{"compound": "antipolar orthorhombic (Pbca) HfO2 with Ba on 3.12% of the cation sites and W on 3.12% of the cation sites", "system": "stress-free, one quasi-random Hf30BaWO64 cell", "method": "r2SCAN+rVV10", "mean atomic charge of Ba from Bader analysis [e]": 1.53, "mean atomic charge of Hf from Bader analysis [e]": 2.73, "mean atomic charge of W from Bader analysis [e]": 3.14, "mean atomic charge of O from Bader analysis [e]": -1.35}